DFT results

Compound; Space group; Case; Method; Remark; Result
Ga3InO6; Cm; at 4 GPa; optB88-vdW; doubtful; directionally averaged hole effective mass (harmonic mean) 1.965 m0
BaSrFe4Se6; Amm2; no spin; GGA-PBE; doubtful; relative energy vs. the run started from ferromagnetic order 120.6 meV per Fe atom
tetragonal BaNi2As2; I4/mmm; at 3 GPa; GGA-PBE; -; change in cell volume -4.249 %
trigonal LaYIn₂O₆; P3m1; -; MACE-MPA-0 (machine-learned potential); -; V/N 14.0 Å^3/atom